First-principles data

AlMe2Cl adsorbed on Si(100)-(2×1), with one OH and one H on each dimer, and every OH on the same side of the row, associative (non-dissociative) adsorption at 0.85 nm⁻² by r2SCAN+rVV10 → length of the shortest adsorbate-to-surface Al-O bond 1.91 angstrom, d_min(H···Cl) for O-H···Cl hydrogen bonds donated by the surface 2.25 angstrom, maximum change in Al–Cl bond length upon adsorption 0.093 angstrom, maximum change in Al–C bond length upon adsorption 0.018 angstrom
pristine W(110), reaction HfI4 → HfI4* (between the inhibitors) at a full inhibitor layer of bis(dimethylamino)dimethylsilane (bound by SiMe2(NMe2)2 → SiC4H12N* + C2H6N*; 1.3 per nm²), 1.48 nm² surface unit cell, gas-phase pressure of 10 Pa by transition-state theory on r2SCAN+rVV10 (remark: not checked against measurements; from a constrained structure, not a true saddle; the inhibitors move aside, over an unknown barrier; the top may be a constrained point on the way into the layer; with estimated vibrations) → log10(net TOF / s⁻¹) at 150 °C, without competing reactions -7.0, log10(net TOF / s⁻¹) at 250 °C, without competing reactions -5.8, log10(net TOF / s⁻¹) at 350 °C, without competing reactions -5.0
the reaction SiCl3CH3* → SiCl2CH3* + Cl* on Si-terminated TiSi(210) (axes b < c < a) by RPBE//rev-vdW-DF2 (remark: the reactant is unbound in this method, so this means little) → activation energy from the adsorbed reactant 0.55 eV
a free-standing (-111) film of 5 cation layers cut from monoclinic (P21/c) Hf0.5Zr0.5O2, Hf and Zr in alternate planes, with 4 H2O taken up on each face per 44 Å² cell by one-shot HSE06 on r2SCAN+rVV10 orbitals and geometries (remark: this method missed its lab check; some molecules are loosely bound and turn easily; sensitive to the arrangement of H; the k-mesh can miss a band edge) → ionisation energy from the bulk band edge (face with the higher vacuum level) 6.31 eV, IE from the bulk valence band edge (lower-E_vac face) 6.28 eV
OSG network (SiCOH) of composition Si32C16O48H32 whose bridging units are 25% CH2, reaction Si-O + HBr → Si-Br + H-O of one molecule with one Si-O bond, scission of a representative 1.62 Å bond, with 4 O around the attacked silicon and 2 Si subtending 136° at the leaving oxygen by rev-vdW-DF2 on r2SCAN+rVV10 geometries (remark: not checked against measurements; the glass is a bond-switching model) → initial-state energy (molecule next to the bond) referenced to the free gas and the bare glass 0.40 eV
SiH3* → SiH2* + H* step on the Si-terminated IrSi(011) slab (axes b < a < c) by rev-vdW-DF2 (remark: not checked against measurements) → reaction energy with each species adsorbed separately -0.28 eV
low-density amorphous InGaZnO4 (5.53 g/cm³), Zn atom (neighbours O at 1.92, 1.93, 1.99 and 2.01 Å; nearest metal Zn at 3.00 Å; 4.71 Å from the defect) at an O vacancy holding one H (charge 0; as H on metal; the missing O was bonded to 3 In and 1 Ga; nearest metals Ga at 1.9 Å, In at 2.3 Å, In at 2.5 Å, In at 2.8 Å and In at 2.9 Å) by LAK on r2SCAN geometries (remark: a learned potential made the glass; this form is never the stable one in HSE06) → s-channel spin population in the atom's projector augmented-wave sphere -0.002 electrons, atomic p spin population (PAW sphere) -0.002 electrons, d component of the site-projected spin magnetisation (PAW sphere) 0.002 electrons
B4Ta3 (Immm, #71), r2SCAN-relaxed structure, a < b < c by DFT-PBEsol → product of bulk resistivity and electron mean free path for current along a, with constant mean free path 8.78 ×10⁻¹⁶ Ω m², ρλ along the b axis at constant λ 10.7 ×10⁻¹⁶ Ω m², ρ₀λ product along c (constant mean free path approximation) 12.5 ×10⁻¹⁶ Ω m², resistivity scaling figure of merit ρλ (constant-λ approximation, from orientation-averaged σ) 10.5 ×10⁻¹⁶ Ω m²
gas-phase ligand exchange TiCpCl3 + Si2H6 → TiHCpCl2 + SiH3SiH2Cl by PBE0-D3(BJ)//ωB97X-D3(BJ) (remark: not checked against measurements) → ΔH_rxn at 298 K 67.9 kJ/mol
zinc-blende InP (F-43m, #216), Li in an interstitial position (Li_i), defects of charge +1 at 1×10²⁰ cm⁻³, 300 K, single-mode relaxation time approximation, no scattering by free electrons or holes by PBEsol (partly with r2SCAN force constants) + T-matrix and Boltzmann transport (remark: the same calculation in r2SCAN missed its lab check on dopants that give free carriers; the defect's scattering is probably a little low) → ν at 50% cumulative κL 1.3 THz, phonon mean-free-path threshold below which 50% of heat conduction occurs 630 nm
the aqueous cleavage of the Sn-O bond of Sn(OH)3-OSn(OH)3 (a cluster model of SnO2) by OH⁻, 1 further explicit water, etchant at 1 mol/L, hydrolysis by ωB97M-V/C-PCM//B3LYP-D4 (remark: this method missed its lab check; includes the metal's uptake of water; the metal may hold too few waters; with so few waters the separated reactants lie too high, so the etchant seems too reactive; forms with a further bridge, which can be much lower, were left out) → free energy of the pre-reaction complex with respect to the isolated reactants at 25 °C -172.5 kJ/mol, transition-state Gibbs energy with respect to the separated reactants (Sn–O scission, 25 °C) -125.1 kJ/mol, relative Gibbs energy of the post-reaction complex (25 °C, separated reactants as zero) -123.8 kJ/mol
Co (P63/mmc), Pd on Co's site at the basal ⟨a⟩ edge dislocation, Burgers vector 1/3⟨11-20⟩, line along ⟨1-100⟩, glide plane (0001), one defect per 8.7 Å of line by RPBE (remark: the same calculation in r2SCAN missed its lab check in other metals) → binding energy to the dislocation (positive = attractive) 0.32 eV
TiO2 in its rutile form, (111)-oriented film, 25% of the strain needed to match SnO2, C2 symmetry by r2SCAN+rVV10 (remark: not checked against measurements; its symmetry isn't settled) → E(strained) − E(stress-free) 11.4 meV per formula unit, average in-plane normal stress (positive in tension) 4.5 GPa, in-plane strain ε∥ applied via the basal lattice parameter (> 0 for tension) 0.89 %, in-plane lattice-mismatch strain via c (negative if compressive) 2.12 %
heavily carbon-doped InAs (F-43m, 1.1×10²¹ dopant atoms/cm³ on 6.25% of the indium sites), periodic doping, neutral charge state, lattice vectors held at pristine r2SCAN+rVV10 values, SOC off by HSE06 on r2SCAN geometries (remark: not checked against measurements) → theoretical EC − EV of the undoped host 0.382 eV
an O vacancy in amorphous Ga-Zn oxide (Ga:Zn = 1:1), 162-atom sample no. 5 by HISS (remark: a learned potential made the glass; not checked against measurements; the highest saddle's energy is only estimated; a lower path may be missing) → effective long-range hopping barrier with the deepest site as energy zero, charge +2 1.85 eV
Mo(NO)_ads → Mo_ads + NO_ads on molybdenum (111) by harmonic transition-state theory on r2SCAN+rVV10//rev-vdW-DF2 (remark: the same calculation in rev-vdW-DF2 missed its lab check on barriers; only an estimate, as no saddle converged) → log10 k_fwd (s⁻¹) at 200 °C 8.8, log10 k_fwd (s⁻¹) at 300 °C 9.6, log10 k_fwd (s⁻¹) at 400 °C 10.1, log10 of the reverse rate constant in s⁻¹ at 300 °C, per site at unit coverages 8.1
one iron atom on free-standing monolayer 1H-TaS2 with oxygen in place of one sulfur of the upper face by rev-vdW-DF2 (remark: not checked against measurements; the path crosses beside the opening; assumes that the spin changes freely) → penetration barrier from above, relative to the landing site 2.13 eV, penetration barrier from below, relative to the landing site 2.32 eV, energy barrier for passing through the monolayer from its lowest-energy site 2.48 eV
exchange reaction ReF6(g) + Al(CH3)3(g) → Re(CH3)F5(g) + Al(CH3)2F(g) by ωB97X-D3(BJ) → 298 K reaction entropy at 1 bar 21.2 J/(mol K), ZPE correction to ΔH_rxn 6.8 kJ/mol
third intermediate in the aqueous cleavage of the Si-N bond of Si(NH2)3-NHSiH3 (a cluster model of silicon nitride) by water (helped by acetic acid), 3 further explicit waters, etchant at 1 mol/L, associative path; at this point: adduct by ωB97M-V/SMD//B3LYP-D4 → Si-N WBO (bond to leaving group) 0.43, IAO charge on the central Si atom 1.72 e, IAO atomic charge on the departing N atom -0.94 e, WBI of the newly formed Si–O bond 0.70
dissociation of TiCl* into Ti* and Cl* on Si-terminated C49 TiSi2(021) (lattice parameters a < c < b) by RPBE//rev-vdW-DF2 (remark: the surface itself rearranges) → activation energy from the adsorbed reactant 1.53 eV
beta-N4Si3, Re at the Si position (Re_Si), net magnetization 0 μB (q = -1), 1 μB (q = -2), metastable geometry for q = -1 by r2SCAN + one-dimensional multiphonon theory with HSE06 coupling (remark: one charge is never the lowest (negative U); other routes probably dominate; such values missed their lab check badly, and real capture can be far faster) → σp(T = 300 K) for direct multiphonon capture of a hole at a defect of charge -2 4.8e-18 cm²
gaseous ZrH2Cl⁻, triplet, anion of: chlorodihydridozirconium by PBE0-D3(BJ)//ωB97X-D3(BJ) (remark: the singlet is spin-contaminated, so the true gap may differ much; a ground state's spin is unsure) → singlet–triplet electronic energy gap (ES − ET) 0.14 eV
Ta(NH2)3 + NH2 dissociation channel of the isolated Ta(NH2)4 molecule by B2GP-PLYP-D3(BJ)//ωB97X-D3(BJ) (remark: not checked against measurements) → ΔE_diss(0 K) 3.94 eV
reaction (MeCp)* → cyclo[C(CH2)CHCHCHCH]* + H* on Ir(111) by harmonic transition-state theory on optB88-vdW//rev-vdW-DF2 (remark: the same calculation in rev-vdW-DF2 missed its lab check on barriers) → log10 k_fwd (s⁻¹) at 200 °C 8.0, log10 k_fwd (s⁻¹) at 300 °C 9.0, log10 k_fwd (s⁻¹) at 400 °C 9.6, log10 of the reverse rate constant in s⁻¹ at 300 °C, per site at unit coverages 4.2
B interstitial solute at the Sigma 5 (310) symmetric tilt grain boundary with tilt axis [001] in CsCl-type RuAl, 1 solute atom per 0.84 nm² by DFT-PBEsol (remark: not checked against measurements) → change in ideal work of separation per segregant atom, Rice-Wang thermodynamic model, segregant remaining at its as-fractured site (negative if embrittling) 0.12 eV
a-Si2N2O, reaction Si-N + HF → Si-F + H-N of one molecule with one Si-N bond, at one 1.75 Å bond picked as typical, with the attacked Si bonded to 2 O and 2 N, and the leaving N to 3 Si at angles of 131° and 132° to the bond, before the molecule comes by r2SCAN+rVV10 (remark: a learned potential made the glass) → attacked-Si Bader charge 3.18 e, net Bader charge on the departing N -2.27 e
reaction RuOF4(g) + 1/3 Al(CH3)3(g) → Ru(s) + 1/3 AlF3(g) + CF2O(g) + H2(g) + HF(g) by r2SCAN+rVV10//rev-vdW-DF2 (remark: this method missed its lab check, putting depositions too far uphill) → electronic reaction energy ΔEr -3.86 eV, ΔrG at 200 °C, pi = 1 bar for every gas -5.16 eV, ΔrG at 300 °C, pi = 1 bar for every gas -5.39 eV, ΔrG at 400 °C, pi = 1 bar for every gas -5.63 eV
silicon-doped tetragonal-phase Hf0.5Zr0.5O2 (P42/nmc), doping level 3.12% of cation sites, no applied stress, one SQS realization with cell contents Zr16Hf15SiO64 by DFT-HSE06 (remark: not checked against measurements; the tetragonal cell is distorted, and is tetragonal only on average) → theoretical Eg (counting any defect levels) 5.8 eV
NH2 adsorbed on dehydrated a-SiO2 with strained, exposed Si sites and a free OH density of 1.4 nm⁻², associative (non-dissociative) adsorption at 0.69 nm⁻² by r2SCAN+rVV10 (remark: one small patch, and a learned potential made the glass; the surface is metastable, as it has a lower form) → length of the shortest adsorbate-to-surface N-Si bond 1.81 angstrom, maximum change in N–H bond length upon adsorption -0.013 angstrom
ordered Ga0.125Al0.875N (Cm, #8), Sb at the Al position (Sb_Al), ordered alloy, Wyckoff position 4b, coordinated by 4 N at an average distance of 1.89 Å by DD-RSH-CAM → charge-state transition level (0/2-) referenced to the VBM 5.32 eV, charge-state transition level (0/2-) under the CBM 0.67 eV
borosilicate glass with four B to 15 Si (modelled as Si30B8O72), reaction B-O + NH3 → B-NH2 + H-O of one molecule with one B-O bond, at one 1.36 Å bond picked as typical, with the attacked B bonded to 3 O, and the leaving O to 1 B and 1 Si at an angle of 125° to the bond by PBE0-D3(BJ) on r2SCAN+rVV10 geometries (remark: not checked against measurements; the glass is a bond-switching model) → initial-state energy (molecule next to the bond) referenced to the free gas and the bare glass -0.92 eV
surface reaction CH3CH2CH2CH_ads → CH3CH2CH2C_ads + H_ads on single-crystal Ni(111) by r2SCAN+rVV10//rev-vdW-DF2 (remark: the same calculation in rev-vdW-DF2 missed its lab check) → activation energy from the adsorbed reactant 0.24 eV